{"compound": "rutile-type TiO2–GeO2 superlattice with (101) interfaces", "system": "repeating sequence of 1 then 3 cation planes, unstressed cell", "method": "r²SCAN+rVV10", "remark": "not checked against measurements", "energy relative to 0.25 rutile TiO2 + 0.75 rutile GeO2 [meV per formula unit]": 65.5}